Calculations on F trapped at a vacancy of Al in ScAl [Pm-3m] (F next to 1 Al and 4 Sc, including the vacancy's formation, F taken from HF with release of H2, removed Al referred to the pure element) with r2SCAN+rVV10 on rescaled r2SCAN geometries (remark: not checked against measurements) yield a solution energy E_sol excluding zero-point energy of -0.27 eV and a solution energy including r2SCAN zero-point energy of -0.33 eV.